DFT results

PBE predicts that orthorhombic Na5LiS6 (space group Amm2) (biaxial ε_∥ = -1.5%, (001) plane) has a cell length a of 5.237 angstrom, a lattice parameter b of 12.93 angstrom, a length of lattice vector c of 7.647 angstrom, a volumetric mass density of 2.015 g/cm^3, an average distance from each atom to its closest neighbor of 2.498 angstrom and a shortest Li–neighbor distance in the first coordination shell of 2.780 angstrom.
Stillinger-Weber (force field) gives 4H-zinc(II) sulfide (biaxial ε_∥ = -1.5%, (0001) plane) a minimum optical phonon frequency ω_min at the Γ point (imaginary modes negative) of 56.54 cm⁻¹.
PET-MAD-S 1.6 (machine-learned potential) predicts that rhombohedral La2Ag4PbGa (space group R-3m) has an atomic volume of 23.1 Å3/atom.
rSCAN gives monoclinic FeCrSi2 (space group P21) (ε_[100] = -1.5%, uniaxial) a density of states N(E) averaged over approximately E_F ± 0.2 eV of 0.531 states/eV per atom, a spin polarization near the Fermi level of -42.01 % and a maximum local spin moment of 1.258 Bohr magnetons.
SevenNet-0 (machine-learned potential) predicts that monoclinic GaAlN2O8 (space group C2) (biaxial ε_∥ = +0.8%, (001) plane) has a strain energy of 0.216 meV per atom and an average of the two in-plane principal stresses (tension taken as positive) of 0.370 GPa.
PBE predicts that orthorhombic RuCoPtSi6 (space group Imm2) has a cell length a of 3.856 angstrom, a lattice parameter b of 6.185 angstrom, a length of lattice vector c of 10.95 angstrom, a volumetric mass density of 6.658 g/cm^3, an average distance from each atom to its closest neighbor of 2.344 angstrom and a shortest Co–neighbor distance in the first coordination shell of 2.306 angstrom.
rigid-ion Morse (force field) predicts that trigonal MnZnO2 (space group P3m1) (biaxial ε_∥ = +1.5%, (0001) plane) has a strain energy of 1.960 meV per atom and an average of the two in-plane principal stresses (tension taken as positive) of 1.539 GPa.
PBEsol predicts that rhombohedral Mg2TiSiO6 (space group R3) (ε_[11-20] = -1.2%, uniaxial) has a strain energy of 1.405 meV per atom and an applied uniaxial stress (σ > 0 for tension) of -3.804 GPa.
PBEsol predicts that monoclinic MgZn4CdTe6 (space group C2) has a direction-averaged hole mass m_h (harmonic mean) of 0.209 m_0.
LDA gives WMoS3O (space group P1) a calculated E_gap of 0.00 eV.
SevenNet-l3i5 (machine-learned potential) predicts that CuZnAs (space group F-43m) has a second-order elastic constant C11 of 73.98 GPa, a second-order elastic constant C12 of 73.98 GPa and a second-order elastic constant C44 of 17.95 GPa.
rVV10 gives trigonal Bi5SbSe3Te3 (space group P3m1) a bulk modulus K of 37 GPa.
PBE+U gives tetragonal Eu4SnSb2 (space group I-42d) an E_form of -0.83 eV atom⁻¹.
MACE-MPA-0 (machine-learned potential) gives orthorhombic Pb3TiZr2O9 (space group Cmmm) a minimum optical phonon frequency ω_min at the Γ point (imaginary modes negative) of -136.8 cm⁻¹.
PBEsol predicts that an ultrathin sheet of HfTaS2Te2 (+0.5% in-plane biaxial strain) has a density of states N(E) averaged over approximately E_F ± 0.2 eV of 0.516 states/eV per atom, a strain energy of 0.210 meV per atom and a mean in-plane 2D stress (positive = tensile) of 0.391 N/m.
PBEsol gives hexagonal MoPb2 (space group P6222) an E_form of 0.67 eV atom⁻¹.